Computed values

gaseous RuEt, name: ethylruthenium by G0W0@ωB97X-D3(BJ)//ωB97X-D3(BJ) (remark: not checked against measurements; a species has a lower, rearranged form) → binding energy of the occupied level numbered 1 from the HOMO, degenerate sets counted once 6.8 eV, binding energy of the occupied level numbered 2 from the HOMO, degenerate sets counted once 7.3 eV, binding energy of the occupied level numbered 3 from the HOMO, degenerate sets counted once 8.6 eV, binding energy of the occupied level numbered 4 from the HOMO, degenerate sets counted once 9.0 eV, binding energy of the occupied level numbered 5 from the HOMO, degenerate sets counted once 9.2 eV, binding energy of the occupied level numbered 6 from the HOMO, degenerate sets counted once 10.1 eV
gaseous SeMe(NEt2), name: (diethylamido)(methyl)selenium by G0W0@ωB97X-D3(BJ)//ωB97X-D3(BJ) → binding energy of the occupied level numbered 1 from the HOMO, degenerate sets counted once 8.3 eV, binding energy of the occupied level numbered 2 from the HOMO, degenerate sets counted once 8.7 eV, binding energy of the occupied level numbered 3 from the HOMO, degenerate sets counted once 11.0 eV, binding energy of the occupied level numbered 4 from the HOMO, degenerate sets counted once 12.3 eV, binding energy of the occupied level numbered 5 from the HOMO, degenerate sets counted once 12.3 eV, binding energy of the occupied level numbered 6 from the HOMO, degenerate sets counted once 12.6 eV
gaseous C6F12O, name: perfluoro(2-methyl-3-pentanone) by G0W0@ωB97X-D3(BJ)//ωB97X-D3(BJ) → binding energy of the occupied level numbered 1 from the HOMO, degenerate sets counted once 12.0 eV, binding energy of the occupied level numbered 2 from the HOMO, degenerate sets counted once 14.2 eV, binding energy of the occupied level numbered 3 from the HOMO, degenerate sets counted once 14.6 eV, binding energy of the occupied level numbered 4 from the HOMO, degenerate sets counted once 15.6 eV, binding energy of the occupied level numbered 5 from the HOMO, degenerate sets counted once 16.0 eV, binding energy of the occupied level numbered 6 from the HOMO, degenerate sets counted once 16.4 eV
gaseous InCl2(OH2), name: aquadichloroindium by G0W0@ωB97X-D3(BJ)//ωB97X-D3(BJ) (remark: not checked against measurements) → binding energy of the occupied level numbered 1 from the HOMO, degenerate sets counted once 8.7 eV, binding energy of the occupied level numbered 2 from the HOMO, degenerate sets counted once 11.2 eV, binding energy of the occupied level numbered 3 from the HOMO, degenerate sets counted once 11.4 eV, binding energy of the occupied level numbered 4 from the HOMO, degenerate sets counted once 11.7 eV, binding energy of the occupied level numbered 5 from the HOMO, degenerate sets counted once 11.8 eV, binding energy of the occupied level numbered 6 from the HOMO, degenerate sets counted once 12.4 eV
gaseous GaMe2(tBu), name: (tert-butyl)dimethylgallium by G0W0@ωB97X-D3(BJ)//ωB97X-D3(BJ) → binding energy of the occupied level numbered 1 from the HOMO, degenerate sets counted once 8.7 eV
gaseous Rh(PMe3), name: (trimethylphosphine)rhodium by G0W0@ωB97X-D3(BJ)//ωB97X-D3(BJ) (remark: not checked against measurements) → binding energy of the occupied level numbered 1 from the HOMO, degenerate sets counted once 6.0 eV, binding energy of the occupied level numbered 2 from the HOMO, degenerate sets counted once 6.6 eV, binding energy of the occupied level numbered 3 from the HOMO, degenerate sets counted once 7.2 eV, binding energy of the occupied level numbered 4 from the HOMO, degenerate sets counted once 7.7 eV, binding energy of the occupied level numbered 5 from the HOMO, degenerate sets counted once 8.3 eV, binding energy of the occupied level numbered 6 from the HOMO, degenerate sets counted once 10.3 eV
gaseous TaCl(OH), name: chloro(hydroxo)tantalum by G0W0@ωB97X-D3(BJ)//ωB97X-D3(BJ) (remark: not checked against measurements; a ground state's spin is unsure) → binding energy of the occupied level numbered 1 from the HOMO, degenerate sets counted once 7.4 eV, binding energy of the occupied level numbered 2 from the HOMO, degenerate sets counted once 8.4 eV, binding energy of the occupied level numbered 3 from the HOMO, degenerate sets counted once 11.8 eV, binding energy of the occupied level numbered 4 from the HOMO, degenerate sets counted once 12.7 eV, binding energy of the occupied level numbered 5 from the HOMO, degenerate sets counted once 13.0 eV, binding energy of the occupied level numbered 6 from the HOMO, degenerate sets counted once 18.0 eV
gaseous Si(NMe2)2(NEtMe), name: bis(dimethylamido)(ethylmethylamido)silicon by G0W0@ωB97X-D3(BJ)//ωB97X-D3(BJ) (remark: not checked against measurements) → binding energy of the occupied level numbered 1 from the HOMO, degenerate sets counted once 6.5 eV, binding energy of the occupied level numbered 2 from the HOMO, degenerate sets counted once 8.3 eV, binding energy of the occupied level numbered 3 from the HOMO, degenerate sets counted once 8.6 eV, binding energy of the occupied level numbered 4 from the HOMO, degenerate sets counted once 8.8 eV, binding energy of the occupied level numbered 5 from the HOMO, degenerate sets counted once 9.5 eV, binding energy of the occupied level numbered 6 from the HOMO, degenerate sets counted once 11.9 eV
gaseous Rh(PF3)2, name: bis(trifluorophosphine)rhodium by G0W0@ωB97X-D3(BJ)//ωB97X-D3(BJ) (remark: not checked against measurements) → binding energy of the occupied level numbered 1 from the HOMO, degenerate sets counted once 8.0 eV, binding energy of the occupied level numbered 2 from the HOMO, degenerate sets counted once 8.3 eV, binding energy of the occupied level numbered 3 from the HOMO, degenerate sets counted once 8.6 eV, binding energy of the occupied level numbered 4 from the HOMO, degenerate sets counted once 9.2 eV, binding energy of the occupied level numbered 5 from the HOMO, degenerate sets counted once 9.6 eV, binding energy of the occupied level numbered 6 from the HOMO, degenerate sets counted once 10.3 eV
gaseous CF3OCH3, name: methyl trifluoromethyl ether by G0W0@ωB97X-D3(BJ)//ωB97X-D3(BJ) → binding energy of the occupied level numbered 1 from the HOMO, degenerate sets counted once 12.5 eV, binding energy of the occupied level numbered 2 from the HOMO, degenerate sets counted once 13.9 eV, binding energy of the occupied level numbered 3 from the HOMO, degenerate sets counted once 15.4 eV, binding energy of the occupied level numbered 4 from the HOMO, degenerate sets counted once 15.7 eV, binding energy of the occupied level numbered 5 from the HOMO, degenerate sets counted once 16.5 eV, binding energy of the occupied level numbered 6 from the HOMO, degenerate sets counted once 16.7 eV
gaseous TeHPh, name: hydrido(phenyl)tellurium by G0W0@ωB97X-D3(BJ)//ωB97X-D3(BJ) → binding energy of the occupied level numbered 1 from the HOMO, degenerate sets counted once 8.2 eV
gaseous ScCl2(OiPr), name: dichloro(isopropoxo)scandium by G0W0@ωB97X-D3(BJ)//ωB97X-D3(BJ) (remark: not checked against measurements) → binding energy of the occupied level numbered 1 from the HOMO, degenerate sets counted once 10.9 eV, binding energy of the occupied level numbered 2 from the HOMO, degenerate sets counted once 11.2 eV, binding energy of the occupied level numbered 3 from the HOMO, degenerate sets counted once 11.5 eV, binding energy of the occupied level numbered 4 from the HOMO, degenerate sets counted once 11.6 eV, binding energy of the occupied level numbered 5 from the HOMO, degenerate sets counted once 11.7 eV, binding energy of the occupied level numbered 6 from the HOMO, degenerate sets counted once 12.2 eV
gaseous IrOF, name: fluorooxoiridium by G0W0@ωB97X-D3(BJ)//ωB97X-D3(BJ) (remark: not checked against measurements) → binding energy of the occupied level numbered 1 from the HOMO, degenerate sets counted once 10.3 eV, binding energy of the occupied level numbered 2 from the HOMO, degenerate sets counted once 11.3 eV, binding energy of the occupied level numbered 3 from the HOMO, degenerate sets counted once 15.1 eV, binding energy of the occupied level numbered 4 from the HOMO, degenerate sets counted once 15.2 eV, binding energy of the occupied level numbered 5 from the HOMO, degenerate sets counted once 16.9 eV, binding energy of the occupied level numbered 6 from the HOMO, degenerate sets counted once 18.7 eV
gaseous NiOF, name: fluorooxonickel by G0W0@ωB97X-D3(BJ)//ωB97X-D3(BJ) (remark: not checked against measurements) → binding energy of the occupied level numbered 1 from the HOMO, degenerate sets counted once 12.1 eV, binding energy of the occupied level numbered 2 from the HOMO, degenerate sets counted once 12.4 eV, binding energy of the occupied level numbered 3 from the HOMO, degenerate sets counted once 12.5 eV, binding energy of the occupied level numbered 4 from the HOMO, degenerate sets counted once 12.6 eV, binding energy of the occupied level numbered 5 from the HOMO, degenerate sets counted once 12.6 eV, binding energy of the occupied level numbered 6 from the HOMO, degenerate sets counted once 12.6 eV
gaseous CaBr2, name: calcium dibromide by G0W0@ωB97X-D3(BJ)//ωB97X-D3(BJ) → binding energy of the occupied level numbered 1 from the HOMO, degenerate sets counted once 10.4 eV
gaseous [CuF]2, name: copper monofluoride dimer by G0W0@ωB97X-D3(BJ)//ωB97X-D3(BJ) (remark: not checked against measurements) → binding energy of the occupied level numbered 1 from the HOMO, degenerate sets counted once 9.1 eV, binding energy of the occupied level numbered 2 from the HOMO, degenerate sets counted once 9.8 eV, binding energy of the occupied level numbered 3 from the HOMO, degenerate sets counted once 10.5 eV, binding energy of the occupied level numbered 4 from the HOMO, degenerate sets counted once 11.5 eV, binding energy of the occupied level numbered 5 from the HOMO, degenerate sets counted once 11.9 eV, binding energy of the occupied level numbered 6 from the HOMO, degenerate sets counted once 12.2 eV
gaseous c-C4HF7, name: heptafluorocyclobutane by G0W0@ωB97X-D3(BJ)//ωB97X-D3(BJ) → binding energy of the occupied level numbered 1 from the HOMO, degenerate sets counted once 12.4 eV, binding energy of the occupied level numbered 2 from the HOMO, degenerate sets counted once 13.5 eV, binding energy of the occupied level numbered 3 from the HOMO, degenerate sets counted once 14.2 eV, binding energy of the occupied level numbered 4 from the HOMO, degenerate sets counted once 15.9 eV, binding energy of the occupied level numbered 5 from the HOMO, degenerate sets counted once 16.4 eV, binding energy of the occupied level numbered 6 from the HOMO, degenerate sets counted once 16.9 eV
gaseous HfF3(OH), name: trifluoro(hydroxo)hafnium by G0W0@ωB97X-D3(BJ)//ωB97X-D3(BJ) (remark: not checked against measurements) → binding energy of the occupied level numbered 1 from the HOMO, degenerate sets counted once 13.1 eV, binding energy of the occupied level numbered 2 from the HOMO, degenerate sets counted once 14.9 eV, binding energy of the occupied level numbered 3 from the HOMO, degenerate sets counted once 15.2 eV, binding energy of the occupied level numbered 4 from the HOMO, degenerate sets counted once 15.6 eV, binding energy of the occupied level numbered 5 from the HOMO, degenerate sets counted once 16.0 eV, binding energy of the occupied level numbered 6 from the HOMO, degenerate sets counted once 18.2 eV
gaseous Me2S, name: dimethyl sulfide by G0W0@ωB97X-D3(BJ)//ωB97X-D3(BJ) → binding energy of the occupied level numbered 1 from the HOMO, degenerate sets counted once 8.8 eV, binding energy of the occupied level numbered 2 from the HOMO, degenerate sets counted once 11.4 eV, binding energy of the occupied level numbered 3 from the HOMO, degenerate sets counted once 12.9 eV, binding energy of the occupied level numbered 4 from the HOMO, degenerate sets counted once 14.5 eV, binding energy of the occupied level numbered 5 from the HOMO, degenerate sets counted once 14.9 eV, binding energy of the occupied level numbered 6 from the HOMO, degenerate sets counted once 15.4 eV
gaseous RhBr(CO)2, name: bromodicarbonylrhodium by G0W0@ωB97X-D3(BJ)//ωB97X-D3(BJ) (remark: not checked against measurements) → binding energy of the occupied level numbered 1 from the HOMO, degenerate sets counted once 9.4 eV, binding energy of the occupied level numbered 2 from the HOMO, degenerate sets counted once 9.5 eV, binding energy of the occupied level numbered 3 from the HOMO, degenerate sets counted once 9.7 eV, binding energy of the occupied level numbered 4 from the HOMO, degenerate sets counted once 10.7 eV, binding energy of the occupied level numbered 5 from the HOMO, degenerate sets counted once 11.2 eV, binding energy of the occupied level numbered 6 from the HOMO, degenerate sets counted once 11.2 eV
gaseous SbH2Me, name: dihydrido(methyl)antimony by G0W0@ωB97X-D3(BJ)//ωB97X-D3(BJ) → binding energy of the occupied level numbered 1 from the HOMO, degenerate sets counted once 9.3 eV
gaseous RuFCl, name: chlorofluororuthenium by G0W0@ωB97X-D3(BJ)//ωB97X-D3(BJ) (remark: not checked against measurements) → binding energy of the occupied level numbered 1 from the HOMO, degenerate sets counted once 10.3 eV, binding energy of the occupied level numbered 2 from the HOMO, degenerate sets counted once 10.4 eV, binding energy of the occupied level numbered 3 from the HOMO, degenerate sets counted once 10.9 eV, binding energy of the occupied level numbered 4 from the HOMO, degenerate sets counted once 11.8 eV, binding energy of the occupied level numbered 5 from the HOMO, degenerate sets counted once 12.3 eV, binding energy of the occupied level numbered 6 from the HOMO, degenerate sets counted once 12.7 eV
gaseous VCl, name: vanadium monochloride by G0W0@ωB97X-D3(BJ)//ωB97X-D3(BJ) (remark: not checked against measurements) → binding energy of the occupied level numbered 1 from the HOMO, degenerate sets counted once 7.3 eV, binding energy of the occupied level numbered 2 from the HOMO, degenerate sets counted once 8.3 eV, binding energy of the occupied level numbered 3 from the HOMO, degenerate sets counted once 8.4 eV, binding energy of the occupied level numbered 4 from the HOMO, degenerate sets counted once 8.7 eV, binding energy of the occupied level numbered 5 from the HOMO, degenerate sets counted once 10.8 eV, binding energy of the occupied level numbered 6 from the HOMO, degenerate sets counted once 11.1 eV
gaseous MnO, name: manganese monoxide by G0W0@ωB97X-D3(BJ)//ωB97X-D3(BJ) (remark: not checked against measurements) → binding energy of the occupied level numbered 1 from the HOMO, degenerate sets counted once 8.9 eV, binding energy of the occupied level numbered 2 from the HOMO, degenerate sets counted once 8.9 eV, binding energy of the occupied level numbered 3 from the HOMO, degenerate sets counted once 10.2 eV, binding energy of the occupied level numbered 4 from the HOMO, degenerate sets counted once 11.1 eV, binding energy of the occupied level numbered 5 from the HOMO, degenerate sets counted once 12.4 eV, binding energy of the occupied level numbered 6 from the HOMO, degenerate sets counted once 12.4 eV